Simulation summary

Compound; Symmetry; Case; Method; Result; observed
fcc Pt; -; +1.2% [110]/[001] shear strain; r2SCAN; "density of states within about 0.2 eV of the Fermi energy 1.735 states/eV per atom; Fermi-surface average of v_F 4.293 10⁵ m/s; intraband plasma frequency ω_p (isotropic average) 8.841 eV; directionally averaged resistivity–mean free path product 3.679 10⁻¹⁶ Ω m²; E_strain 0.370 meV per atom; τ 0.752 GPa"; unstrained Pt (fcc, Fm-3m): plasma energy = 5.15 eV (optical)
B1 ScS; -; -; vdW-DF-C09; "density of states within about 0.2 eV of the Fermi energy 0.503 states/eV per atom; Fermi-surface average of v_F 7.579 10⁵ m/s"; -
intermetallic ZnCu; #51; in the AlCu lattice; PBEsol; "density of states within about 0.2 eV of the Fermi energy 0.297 states/eV per atom; intraband plasma frequency ω_p (isotropic average) 9.097 eV; directionally averaged resistivity–mean free path product 7.372 10⁻¹⁶ Ω m²"; -
D022 Pd₃Nb; #139; +1.2% [001]/[110] shear strain; BLYP; "density of states within about 0.2 eV of the Fermi energy 0.501 states/eV per atom; Fermi-surface average of v_F 4.546 10⁵ m/s"; -
TaSiC₂; #115; -; r²SCAN+SOC; density of states within about 0.2 eV of the Fermi energy 0.218 states/eV per atom; -
tungsten ruthenium nitride WRuN; #129; -; PBE; density of states within about 0.2 eV of the Fermi energy 0.716 states/eV per atom; -
epsilon-ZrH2; I4/mmm; -; PBE; "density of states within about 0.2 eV of the Fermi energy 0.210 states/eV per atom; Fermi-surface average of v_F 4.307 10⁵ m/s; intraband plasma frequency ω_p (isotropic average) 3.644 eV; bare in-plane plasma frequency ω_p,ab 3.588 eV; Drude plasma energy ħω_p along the c axis 3.753 eV; directionally averaged resistivity–mean free path product 19.39 10⁻¹⁶ Ω m²"; -
L10 ZnPt; -; P = 2.5 GPa; PBEsol+SOC; "density of states within about 0.2 eV of the Fermi energy 0.217 states/eV per atom; Fermi-surface average of v_F 10.94 10⁵ m/s"; -
barium rhodium phosphide BaRh₂P₂; #139; -; PBEsol; "density of states within about 0.2 eV of the Fermi energy 0.621 states/eV per atom; intraband plasma frequency ω_p (isotropic average) 4.286 eV; bare in-plane plasma frequency ω_p,ab 4.401 eV; Drude plasma energy ħω_p along the c axis 4.047 eV; directionally averaged resistivity–mean free path product 13.62 10⁻¹⁶ Ω m²; ρ_0λ within the basal plane 12.66 10⁻¹⁶ Ω m²"; -
AlB2-type VB₂; -; P = 5 GPa; r2SCAN; "density of states within about 0.2 eV of the Fermi energy 0.369 states/eV per atom; Fermi-surface average of v_F 5.248 10⁵ m/s"; -
A15 SnV₃; -; -; PBE; density of states within about 0.2 eV of the Fermi energy 1.437 states/eV per atom; -
MgLiBi; F-43m; -; LDA; "density of states within about 0.2 eV of the Fermi energy 0.241 states/eV per atom; Fermi-surface average of v_F 6.679 10⁵ m/s"; -